Simulation summary

| Formula | Space group | Theory | Result |
|---|---|---|---|
| ordered Sn0.5Ge0.5C | Cmmm | r²SCAN | mean distance from Sn to its 4 nearest neighbours 2.170 Å |
| wurtzite-kesterite Ag2ZnSnS4 | - | HSE | mean distance from Sn to its 4 nearest neighbours 2.409 Å |
| Be2SnGeP2As2 | C2 | HSE | mean distance from Sn to its 4 nearest neighbours 2.538 Å; mean distance from Ge to its 4 nearest neighbours 2.398 Å |
| Mg4SnGe3N8 | P1 | r²SCAN | mean distance from Sn to its 4 nearest neighbours 2.050 Å |